Calculations on Sc2SnGeO7 (space group Cm) with AM05 (remark: doubtful: it includes the strain energy of another functional's geometry) yield a ΔE_mix vs. C2/m Sc2Ge2O7 and C2/m Sc2Sn2O7 of -1.335 meV/atom.